Crystal & Space group & Case & Functional & Remark & Result \\
\hline
HNMe2 adsorbed on bare amorphous Al2O3 & - & non-dissociative adsorption, θ = 0.90 nm⁻² & rev-vdW-DF2//r2SCAN+rVV10 & not checked against measurements; one small patch, and a learned potential made the glass & energy of adsorption, negative when adsorption is favorable -1.76 eV \\
Ge(100)-(2×1):H (one H on each dimer atom) with 3.1 H per nm² replaced by Br & - & removal of one surface atom as GeBr2(g), lateral cell area of 1.28 nm² & r2SCAN+rVV10 & not checked against measurements; an upper bound & E$_{removal}$ (easiest site found, any ligands from the surface) 4.21 eV \\
amorphous ZrSiO4 & - & reaction Si-O + NH3 → Si-NH2 + H-O of one molecule with one Si-O bond, at one 1.67 Å bond picked for a low transition state, with the attacked Si bonded to 4 O, and the leaving O to 1 Si and 2 Zr at angles of 98° and 105° to the bond & rev-vdW-DF2 on r2SCAN+rVV10 geometries & the same calculation in r2SCAN+rVV10 missed its lab check on reaction energies; a learned potential made the glass; other bonds change too; the search is unsure in glasses with a metal & ΔE$_r$ with respect to the isolated gas molecule and the empty glass host (exothermic if < 0) -0.57 eV \\
Al/Ru-terminated RuAl(110) with adsorbed OH & - & - & r2SCAN+rVV10//rev-vdW-DF2 & the same calculation in rev-vdW-DF2 missed its lab check; the slab's lower magnetic state isn't used & formation energy w.r.t. H$_2$O(g) + H$_2$(g) -0.86 eV \\
P diffusion into the Ru(10-10) surface & - & P coverage 1.4 nm⁻², inward, lowest-energy surface site → lowest-energy site at 2.15–4.3 Å depth & r2SCAN+rVV10 + harmonic transition-state theory on rescaled rev-vdW-DF2 geometries and vibrations & not checked against measurements; the saddle leads to a state with a displaced host atom & log₁₀[k(200 °C)/s⁻¹] -49.3; log₁₀[k(300 °C)/s⁻¹] -38.5; log₁₀[k(400 °C)/s⁻¹] -30.9 \\
Te_S point defect in 1L Janus WSSe (2H), free-standing & - & - & r2SCAN+rVV10 & - & q at E$_F$ = E$_{VBM}$ + E$_g$/2 0.00 e \\
Si vacancy near the SiO$_2$/Si$_{0.75}$Ge$_{0.25}$(001) interface (Si$_{0.75}$Ge$_{0.25}$ strained to Si) & - & at a depth of 7.8 Å in the Si$_{0.75}$Ge$_{0.25}$ from interface 1, with 1 Ge + 3 Si as nearest neighbors & HSE06 hybrid DFT & one site in one model; one charge is only metastable; this method missed its lab check & vertical trap level above E$_V$ of Si$_{0.75}$Ge$_{0.25}$, charge state +2 → +1 -0.31 eV; E$_{relax}$ after vertical transition (+2 → +1) 0.09 eV; vertical trap level above E$_V$ of Si$_{0.75}$Ge$_{0.25}$, charge state +1 → +2 -0.49 eV; E$_{relax}$ after vertical transition (+1 → +2) 0.10 eV; ΔQ (+2/+1) 1.7 amu^½ Å \\
gaseous Si(SiH3)Cl & - & name: chloro(silyl)silicon & binary-encounter-Bethe (BEB) theory on G0W0 levels//ωB97X-D3(BJ) & not checked against measurements & E(σ$_{max}$) for electron-impact ionization 58 eV \\
tantalum nitride (TaN) & Fm-3m, cubic & free-standing 1.02 nm diameter [110] nanowire, 24 atoms/cell, cell formula Ta$_{12}$N$_{12}$ & PBEsol on rescaled r2SCAN geometries & not checked against measurements & formation energy per atom relative to the parent bulk crystal at 0 K 0.525 eV/atom; excess energy per unit nominal surface area at 0 K 2.04 J m⁻² \\
4H-silicon carbide & - & complex of Ti at the Si position and an interstitial F atom, 4H polytype, charge +1, nearly C3v symmetry, atom: the defect's F, with 1 C and 1 Ti as neighbours & r2SCAN meta-GGA & - & ω$_E$ (stiffest axis, all other atoms clamped) 822 cm-1; ν̃_E (intermediate-stiffness axis, all other atoms fixed) 154 cm-1; lowest vibrational wavenumber from the single-atom partial Hessian (all other atoms frozen) 142 cm-1 \\
aqueous cleavage of the Si-O bond of Si(OH)3-OB(OH)3⁻ (a cluster model of borosilicate glass) by HF with HCl & - & reactants plus 3 explicit H2O, preformed etchant complex conc. 1 M, associative mechanism & ωB97M-V/C-PCM//B3LYP-D4 & this method missed its lab check; the change with temperature is unreliable & log10 of the reaction rate per bond in 1/s from the Eyring equation at 80 °C with the preassociated etchant complex at 1 M 7.1 \\
reaction MoHCp(CO)3* → MoH(CO)3* + (Cp)* on Mo(110) precovered with 11.4 O per nm² & - & simulation cell of 1.75 nm² in the surface plane & optB88-vdW//rev-vdW-DF2 & the same calculation in rev-vdW-DF2 missed its lab check on clean surfaces' barriers; the layer has a lower arrangement that the search missed; the barrier may be far too high, as the path may not begin at the reactant's lowest pose; the layer rearranges into a higher form than its reference, and a lower one may exist; DFT didn't follow the whole path; the clean surface's value is doubtful & TS energy shift, covered minus clean surface, gas-referenced 4.12 eV \\
Si-Si bond cleavage in SiF$_3$-SiH$_2$SiH$_3$ (a cluster model of silicon) by OH⁻ in aqueous solution & - & extra explicit waters: 3, etchant: 1 M, mechanism: associative & ωB97M-V/SMD//B3LYP-D4 & this method missed its lab check & Gibbs free energy of association of the separated reactants into the reactant complex at 25 °C 35.3 kJ mol⁻¹; free energy of intermediate 1 (adduct) at 25 °C with respect to the separated reactants 18.0 kJ mol⁻¹; relative free energy at 25 °C of the adduct formed as the second intermediate, with the sum of the isolated reactants set to zero -72.8 kJ mol⁻¹; G(TS3) − G(separated reactants), Si–Si breaks, 25 °C -11.2 kJ mol⁻¹; Gibbs free energy change ΔG from the free reactants to the 3rd intermediate (bond broken, central atom bearing a new group) at 25 °C -25.6 kJ mol⁻¹; relative Gibbs energy of TS4 (2 H transfers, 25 °C, separated reactants taken as zero) -21.4 kJ mol⁻¹ \\
wet-etch step in which aqueous NH$_2$OH, reacting through its O, breaks the Mo-O bond of MoO$_2$(OH)-OMoO$_2$OH (cluster model for MoO$_3$) & - & 1 M etchant, 3 more waters treated explicitly, bond from the metal to the incoming group forms first & ωB97M-V/C-PCM//B3LYP-D4 & this method missed its lab check; the change with temperature is unreliable; the metal has fewer neighbors than in many solids, so may react far more easily than its film; the metal may hold too few waters; ωB97M-V's barriers on metals are below measured ones; forms with a further bridge, which can be much lower, were left out & log10(k$_{Eyring}$/s⁻¹) per bond at 80 °C with 1 mol/L etchant 6.6 \\
cassiterite (tin dioxide) & - & Ca at the Sn position, overall spin moment 3 μB when the defect charge is +1, 2 μB when it is 0 & DD-r2SCAN & the spin is unsure; such values missed their lab check & effective phonon energy ħΩ in charge state +1, along the +1/0 configuration coordinate 28 meV; reorganisation energy λ for q = 0, starting at the q = +1 equilibrium geometry 1.33 eV; dimensionless Huang–Rhys coupling constant S for the defect relaxing in charge state 0 from its charge +1 geometry 36; effective phonon energy ħΩ in charge state 0, along the +1/0 configuration coordinate 32 meV; luminescence band width at 0 K for capture of an electron by the defect with charge +1 0.54 eV \\
thermal ALD of Co on Co(0001) using Co(acac)2 and N$_2$O & - & doses: 10 Pa for 2 s then 100 Pa for 10 s, with 5 s purges, acac: acetylacetonate & a mean-field microkinetic model on optB88-vdW//rev-vdW-DF2 (worse than guessing on published processes) & this model missed its lab check; the model has no sink for the precursor's carbon, so any that stays limits growth; saturation is unsure, as dense layers rebuild the surface; no growth of Co, with solid C favoured; that may be false, as this functional puts deposition too far uphill & net Co GPC at 100 °C 0.00 atoms/nm² \\
wurtzite aluminum nitride & P6$_3$mc, hexagonal & complex of O at the N position and S at the N position, charge +1, spin 1/2, about C1 symmetry, nucleus: Al with 4 N at 1.88 to 1.91 Å, 3.25 Å from the atom with the most spin & HSE06 hybrid DFT & this charge is never the stable one; the isotropic part lacks core polarization & a$_{iso}$(²⁷Al) 28.8 MHz; axial part b of the aluminum-27 hyperfine interaction (A∥ = A$_{iso}$ + 2b) 1.50 MHz \\
amorphous ternary oxide containing indium and zinc in a mole ratio of 1 to 1 & - & O atom (bonded to 2 In and 1 Zn; 3.48 Å from the defect) at an O vacancy (charge 0; the missing O was bonded to 1 In and 3 Zn; nearest metals In at 1.5 Å, Zn at 1.9 Å, Zn at 2.2 Å, Zn at 2.9 Å and Zn at 3.3 Å) & HSE06 on r2SCAN geometries & such values missed their lab check; a learned potential made the glass & ¹⁷O QCC (C_Q) 5.39 MHz \\
α-cristobalite SiO2(101) with 4.9 single silanols per nm² & - & band of the skeletal bend at N bonded to two C, Hf and Zn (mixed with the skeletal bend at Hf bonded to three N and O; Zn-N stretch of N bonded to two C, Hf and Zn; one mode per cell) at the reacting site after the step Zn-O-H* + Hf(NMe2)4 → Zn-O-Hf(NMe2)3* + HNMe2 (earlier: ZnMe2 binds at O-H and loses Me as CH4, then H2O replaces the grafted group's Me with OH, releasing CH4), 1.6 nm² cell & DFT (PBEsol) & not checked against measurements; the product may have lower forms; rough, from few k-points & integrated IR absorption intensity per cell, summed over both in-plane polarisations 0.3 km/mol \\
perovskite SrTiO3 with 4 Ba for Sr in 8 formula units & - & one quasi-random cell, (110) film at -2% biaxial strain, space group Ama2, pseudocubic axes a ≤ b & PBEsol on r2SCAN+rVV10 geometries & not checked against measurements; for one orientation of the dopants & mean Born effective charge Z*$_{aa}$ of Ti 6.64 e; mean Ti BEC along b 6.64 e; mean Ti Born charge Z* parallel to the c axis 7.23 e; mean Born effective charge Z*$_{aa}$ of O -3.11 e; mean O BEC along b -3.11 e; mean O Born charge Z* parallel to the c axis -3.30 e \\
an O vacancy with added 2 F near the interface of SiO2 on the polar faces of GaN & - & 1.4 Å into the amorphous SiO2 from interface 2, the N face, (000-1), of GaN against SiO2 & HISS & one site in one model; includes a wider rearrangement of the stack; not checked against measurements & passivation reaction energy E$_r$ (products minus reactants) using F$_2$ molecules as the reference, with the Fermi level halfway between the GaN band edges -6.92 eV; passivation reaction energy (negative if exothermic) from 2 HF, releasing H2 (Fermi level at mid-gap of GaN) -0.84 eV \\
SiO$_2$ layer on Si(110) & - & Si dangling bond (backed by three Si, a centre of the Pb family) near the interface, 0.7 Å into the Si from interface 2, total charge 0, reaction: Si• + HF → Si-F + H & r2SCAN meta-GGA & one path at one site in one model; an end point may not be fully relaxed; not checked against measurements & reaction energy from isolated reactants to isolated products 0.49 eV \\
ZrO$_2$ (polar orthorhombic, Pca2_1) co-doped with La on 6.25% and Sc on 6.25% of cation sites, with charge-compensating vacancies on 3.12% of the O sublattice & - & stress-free, one Zr$_{28}$La$_2$Sc$_2$O$_{62}$ SQS, monodomain, 1 = long axis, 3 = polarization direction with fluorite as the nonpolar reference & HSE06 hybrid DFT & not checked against measurements; a more distorted form of the stress-free polar phase is lower & stiffness coefficient C44 75 GPa; stiffness coefficient C55 58 GPa; stiffness coefficient C66 92 GPa \\
amorphous InGaZnO$_4$ with a low mass density of 5.24 g cm⁻³ & - & O atom (bonded to 3 Ga; 3.45 Å from the defect) at an O vacancy holding one H (charge -1; as H on metal; the missing O was bonded to 2 In and 1 Zn; nearest metals In at 1.5 Å, In at 1.8 Å, Zn at 2.1 Å, Ga at 3.3 Å and Zn at 3.5 Å) & HSE06 on r2SCAN geometries & such values missed their lab check; a learned potential made the glass; it may ionize in a larger cell; metals trap two of the electrons, and in HSE06 such forms are almost never as stable as charge +1; the sign means little, as η is near 1 & ¹⁷O QCC (C_Q) 3.82 MHz \\